DFT results

CH₃C(CH₂)CH₃/NiAl(100) (Al-terminated) by RPBE//rev-vdW-DF2 (remark: the same calculation in rev-vdW-DF2 missed its lab check on binding energies) → harmonic free energy of adsorption at 10 Pa (200 °C) 0.60 eV, harmonic free energy of adsorption at 10 Pa (300 °C) 0.87 eV, harmonic free energy of adsorption at 10 Pa (400 °C) 1.13 eV